wurtzite AlN in P63mc, B on Al's site next to a vacancy of Al, charge 0, spin 3/2, about C1 symmetry, nucleus: Al with 4 N at 1.87 to 1.93 Å, 1.93 Å from the atom with the most spin / DD-PBE0 on HSE06 geometries (remark: the isotropic part lacks core polarization) / ²⁷Al isotropic hyperfine coupling constant -8.86 MHz / axial part b of the aluminum-27 hyperfine interaction (A∥ = A_iso + 2b) 0.21 MHz
sapphire (Al2O3), antimony atom occupying an aluminum lattice site (Sb_Al), charge +1, spin 1/2, about C3 symmetry, nucleus: Al with 6 O at 1.84 to 1.98 Å, 3.25 Å from the atom with the most spin, mean of 3 alike / DD-PBE0 on HSE06 geometries (remark: this charge is never the stable one; the isotropic part lacks core polarization) / ²⁷Al isotropic hyperfine coupling constant -3.59 MHz / axial part b of the aluminum-27 hyperfine interaction (A∥ = A_iso + 2b) 0.46 MHz